Simulation summary

wurtzite GaN (P63mc), Ca on Ga's site next to interstitial Be, charge +1, C1 but nearly Cs symmetry, local vibrational mode: the 6th highest of 9 found about its light atoms, in a phonon gap / DFT (r2SCAN) (remark: its lab check passed, but had no case like this; further local modes may be missing) / harmonic frequency ω: 500 cm⁻¹